A free-standing 2D crystal of Cl1 Ni1 P1 Zn1 was studied in GGA-PBEsol (remark: doubtful), where its electron work function equals 4.82 eV.